When EtNH2 adsorbed on α-cristobalite SiO2(101) with 2.4 OSiMe3 and 2.4 OH per nm² (0.61 intact molecules per nm²) is calculated with ωB97M-V//r2SCAN+rVV10 (remark: not checked against measurements; distant slab atoms move, so it may depend on the cell's size; one of several forms of this termination), the adsorption energy (negative if bound) is -0.85 eV.